[ωB97M-V//r²SCAN+rVV10] bare GaSb(110) surface, reaction Sb2(g) → Sb2* (adsorption of a growth species), 1.58 nm² supercell (remark: not checked against measurements; its electronic state is in doubt): adsorption energy (negative if bound) = -1.76 eV
[r²SCAN+rVV10] clean AlAs(001)-c(4×4)β surface, reaction P2(g) → P2* (adsorption of a growth species), cell area 1.28 nm² (remark: not checked against measurements; a bond of the slab itself opens): adsorption energy (negative if bound) = -0.77 eV
[rev-vdW-DF2//r²SCAN+rVV10] clean InN(000-1)-(2×2) with In adatoms, reaction GaH(g) → GaH* (adsorption of a growth species), 1.30 nm² supercell (remark: not checked against measurements; a bond of the slab itself opens): adsorption energy (negative if bound) = -3.67 eV
[rev-vdW-DF2 on r²SCAN+rVV10 geometries] one Ar atom on free-standing monolayer 1H-MoS2 with a hole of one ring (three Mo and three S columns) (remark: r2SCAN+rVV10 missed its lab check on the few such cases measured; the empty sheet may be in a higher spin state): adsorption energy (in its physisorption well, negative if bound) = -0.212 eV
[RPBE on rescaled rev-vdW-DF2 geometries] carbon atom adsorbed on the Al termination of NiAl(100), 1.5 C/nm², most stable site (remark: the same calculation in rev-vdW-DF2 missed its lab check on pure metals; the clean slab may be magnetic): adsorption energy (C taken from gaseous CH4 minus 2 H2, negative if exothermic) = 1.45 eV
[BEEF-vdW on rescaled rev-vdW-DF2 geometries] atomic P on the Si/Ti-terminated TiSi(210) surface, axes b < c < a, 1.0 P atoms/nm², most stable site (remark: the same calculation in rev-vdW-DF2 missed its lab check on pure metals): adsorption energy (P taken from gaseous PH3 minus 3/2 H2, negative if exothermic) = -0.97 eV
[rev-vdW-DF2 on r²SCAN+rVV10 geometries] one HCl molecule on free-standing graphene with a 16-atom hole (four rings, fused as in pyrene) whose 10 rim atoms are replaced by O (remark: r2SCAN+rVV10 missed its lab check on the few such cases measured): adsorption energy (in its physisorption well, negative if bound) = -0.163 eV
[r²SCAN+rVV10 on rescaled rev-vdW-DF2 geometries] atomic B on the Al-terminated γ-TiAl(110) surface, indices of the four-atom cell, 1.5 B atoms/nm², most stable site (remark: the same calculation in rev-vdW-DF2 missed its lab check on pure metals; the slab may have a lower magnetic state): adsorption energy (B taken from gaseous BH3 minus 3/2 H2, negative if exothermic) = -0.33 eV
[r²SCAN+rVV10] one HCl molecule on a freestanding single h-BN layer with a 10-atom fused double-ring pore whose 8 rim atoms are each mono-H-terminated, relaxed defect asymmetric between its two sides, one designated the upper (remark: r2SCAN+rVV10 missed its lab check on the few such cases measured): adsorption energy (in its physisorption well on the upper side on the way in, negative if bound) = -0.240 eV, barrier to pass through the sheet from its deepest physisorption well = 0.43 eV
[HSE06-D3(BJ)//r²SCAN+rVV10] clean Si(111)-2×2 with adatoms, reaction GaCl(g) → GaCl* (adsorption of a growth species), 1.54 nm² cell (remark: not checked against measurements; a bond of the slab itself opens): adsorption energy (negative if bound) = -1.57 eV